According to r2SCAN, niobium diffusion along the Σ11 (113)[1-10] symmetric tilt grain boundary in face-centered cubic iridium (remark: this method missed its lab check) has a diffusion activation energy along [1-10], including any defect formation of 2.76 eV, a diffusion activation energy along [33-2], including any defect formation of 3.81 eV, a minimum activation energy over directions, referenced to bulk diffusion of -1.60 eV and a ΔQ + E_seg for the direction of lowest activation energy, with ΔQ = Qgb − Q_bulk of -1.69 eV.
At the RPBE level, bismuth diffusion along the Σ11 (113)[1-10] symmetric tilt grain boundary in face-centered cubic rhodium (remark: the same calculation in r2SCAN missed its lab check) shows a diffusion activation energy along [1-10], including any defect formation of 2.12 eV, a diffusion activation energy along [33-2], including any defect formation of 2.73 eV, a minimum activation energy over directions, referenced to bulk diffusion of -0.81 eV and a ΔQ + E_seg for the direction of lowest activation energy, with ΔQ = Qgb − Q_bulk of -1.30 eV.
At the PBEsol level, Ag diffusion along the Σ5 twist grain boundary on the (001) plane of fcc Cu (remark: the same calculation in r2SCAN missed its lab check) shows a diffusion activation energy along [310], including any defect formation of 1.01 eV, a diffusion activation energy along [-130], including any defect formation of 1.14 eV, a minimum activation energy over directions, referenced to bulk diffusion of -0.91 eV and a ΔQ + E_seg for the direction of lowest activation energy, with ΔQ = Qgb − Q_bulk of -1.42 eV.
According to RPBE, bulk diffusion of P in Mo (remark: the same calculation in r2SCAN missed its lab check) has a diffusion activation energy Q, including any defect formation of 3.62 eV.
At the PBEsol level, F diffusion in bulk Ru (remark: the same calculation in r2SCAN missed its lab check) shows a diffusion activation energy Q, including any defect formation of 1.92 eV.
At the RPBE level, lateral S diffusion within the coincidence-lattice interface of Ir(111) on Ti-terminated TiN(111) (surface cell ratio 16:13, misorientation 13.9°, ε1 = 0.8% and ε2 = 0.8% in TiN) (remark: the same calculation in r2SCAN missed its lab check; an idealized interface) shows a diffusion activation energy along [-101], including any defect formation of 3.08 eV, a diffusion activation energy along [1-21], including any defect formation of 3.08 eV, a minimum activation energy over directions, referenced to bulk diffusion of 0.46 eV and a ΔQ + E_seg for the direction of lowest activation energy, with ΔQ = Qgb − Q_bulk of -0.68 eV.
At the DD-PBE0 level, Si self-diffusion along the Σ7 (321)[-111] symmetric tilt grain boundary in diamond-cubic Si (charge 0) (remark: not checked against measurements) shows a diffusion activation energy along [-111], including any defect formation of 2.86 eV and a diffusion activation energy along [1-45], including any defect formation of 3.01 eV.
According to r2SCAN, lateral Be diffusion within the coincidence-lattice interface of Rh(111) on Ti-terminated TiN(111) (surface cell ratio 16:13, misorientation 13.9°, ε1 = -0.4% and ε2 = -0.4% in TiN) (remark: this method missed its lab check; an idealized interface) has a diffusion activation energy along [-101], including any defect formation of 2.66 eV and a diffusion activation energy along [1-21], including any defect formation of 2.66 eV.